formula & symmetry & system & theory & remark & result \\
\hline
AlIn2AsSe3 & #8 & - & r2SCAN+rVV10 and r2SCAN & signs depend on the cell's orientation & piezoelectric charge coefficient d11 -4.1 pC/N; piezoelectric charge coefficient d12 -0.8 pC/N; piezoelectric charge coefficient d13 1.4 pC/N; piezoelectric charge coefficient d15 -8.9 pC/N; piezoelectric charge coefficient d24 3.4 pC/N; piezoelectric charge coefficient d26 -13.0 pC/N \\
double perovskite RuHoBa2O6 & - & at 600 kelvin & r²SCAN & - & cutoff frequency for 50% of the phonon heat transport in 100 nm grains 112 cm-1; cutoff frequency for 90% of the phonon heat transport in 100 nm grains 250 cm-1 \\
Sm2OSeF2 & #176 & - & r²SCAN & - & frequency of the strongest IR mode 436 cm-1; infrared intensity I_IR of the strongest IR-active phonon 696 km/mol; total infrared absorption intensity 3010 km/mol; highest polar LO phonon frequency 521 cm-1 \\
vacancy-ordered double perovskite Rb2TeBr6 & #225 & electrons in the conduction band & r2SCAN with spin–orbit coupling & - & highest power factor normalised by the relaxation time at 300 K 11 ×10¹⁰ W/(m K² s); highest power factor normalised by the relaxation time at 600 K 26 ×10¹⁰ W/(m K² s); highest power factor normalised by the relaxation time at 900 K 36 ×10¹⁰ W/(m K² s) \\
C10H14CdN4O4 & #2 & electrons in the conduction band & r2SCAN with spin–orbit coupling & - & S at carrier concentration 1e+18 cm⁻³ and T = 600 K -742 μV/K; S at carrier concentration 1e+19 cm⁻³ and T = 600 K -543 μV/K; S at carrier concentration 1e+20 cm⁻³ and T = 600 K -344 μV/K; S at carrier concentration 1e+21 cm⁻³ and T = 600 K -145 μV/K \\
W2NiB2 & Immm & electrons & r2SCAN with spin–orbit coupling & The undoped crystal's own electrons and holes change the coefficient by 10 μV/K or more up to 10²¹ per cm³ at 300 K, up to 10²¹ at 600 K and up to 10²¹ at 900 K, and the second set's often at heavier doping and lower temperature too. Those values, of which some even have their sign reversed, hang on the overlap, and on giving electrons and holes the same relaxation time. r2SCAN can close a real gap. HSE06 gives these bands no gap & highest power factor normalised by the relaxation time at 300 K 0.25 ×10¹⁰ W/(m K² s); highest power factor normalised by the relaxation time at 600 K 0.13 ×10¹⁰ W/(m K² s); highest power factor normalised by the relaxation time at 900 K 0.22 ×10¹⁰ W/(m K² s) \\
SbSiTe3 & #148 & - & r2SCAN with spin–orbit coupling & The undoped crystal's own electrons and holes change the coefficient by 10 μV/K or more up to 10¹⁸ per cm³ at 600 K and up to 10¹⁹ at 900 K, and the second set's often at heavier doping and lower temperature too. Those values hang on the gap, and on giving electrons and holes the same relaxation time. r2SCAN usually makes a gap too narrow. HSE06 gives these bands a gap of 0.66 eV & a-axis electrical conductivity per relaxation time σ/τ of the undoped material at 300 K 6.9e-05 ×10¹⁸ per Ω m s; a-axis electrical conductivity per relaxation time σ/τ of the undoped material at 600 K 0.029 ×10¹⁸ per Ω m s; a-axis electrical conductivity per relaxation time σ/τ of the undoped material at 900 K 0.29 ×10¹⁸ per Ω m s; undoped electrical conductivity over relaxation time along the c axis at 300 K 3.2e-05 ×10¹⁸ per Ω m s; undoped electrical conductivity over relaxation time along the c axis at 600 K 0.013 ×10¹⁸ per Ω m s; undoped electrical conductivity over relaxation time along the c axis at 900 K 0.15 ×10¹⁸ per Ω m s \\
double perovskite MnNiTb2O6 & - & at 300 kelvin & r2SCAN+U & - & force from third-order IFCs as % of that from second-order IFCs at classical thermal displacements 14; four-phonon scattering as a percentage of all scattering of heat-carrying phonons 6; percentage of κ_lat carried by phonon coherences 5 \\